DFT results

compound & space group & case & lab value & functional & remark & result \\
\hline
Ag1 Ni2 S4 V1 & P$\bar{4}$2m & uniaxially strained by +2.4% along [110] & - & r2SCAN & - & mean transverse strain -0.949 % \\
Cu1 Ni1 & Pmma & - & - & HSE12 & - & density of states within about 0.2 eV of the Fermi level 0.372 states/eV per atom; mean Fermi velocity 6.371 10⁵ m/s \\
chalcopyrite LiInS2 & I-42d & - & LiInS2 (Pna21): band gap 3.56 eV (298 K) & HSE06 & - & computed band gap 3.30 eV \\
Cu3PtGa4 & P4/mmm & - & - & optB88-vdW & doubtful & density of states within about 0.2 eV of the Fermi level 0.337 states/eV per atom \\
rock-salt calcium telluride & - & - & a = 6.34 Å (rock-salt, 298 K), density 4.33 g/cm³ (B1) & PBEsol & - & lattice constant a 6.300 Å; density 4.455 g/cm³; mean distance to the nearest neighbour 3.150 Å; shortest distance from Te to its first shell of neighbours 3.150 Å; longest distance from Te to its first shell of neighbours 3.150 Å \\
As2 Cd1 P2 Sn2 Zn1 & C2 & uniaxially strained by +1% along [001] & - & PBEsol & - & lowest optical phonon at the zone centre (negative if imaginary) 56.85 cm⁻¹ \\
H$_4$NF-III & - & - & - & HSE06 & - & computed band gap 8.59 eV \\
Ba1 Cu2 S2 & P$\bar{3}$m1 & - & - & PBEsol & without LO-TO splitting & highest zone-center phonon frequency 310 cm⁻¹ \\